DFT results

Task: estimate the rVV10 result for 2H graphite (C) (-0.75% strain applied along the [1-100] axis).
Answer: optical reflectivity at a wavelength of 589 nm 27.80 %, refractive index n (λ = 589 nm) 2.554, Im(ñ) at 589 nm 1.232, refractive index n (λ = 193 nm) 0.935 and Im(ñ) at 193 nm 0.410
When unstrained C (graphite, P63/mmc) is measured, the refractive index is 2.5 (at 589 nm).

Task: estimate the GGA-PBEsol result for Nb4ZnAlC2 (P-6m2).
Answer: optical reflectivity at a wavelength of 589 nm 44.32 %, refractive index n (λ = 589 nm) 3.428, Im(ñ) at 589 nm 2.240, refractive index n (λ = 193 nm) 2.294 and Im(ñ) at 193 nm 2.378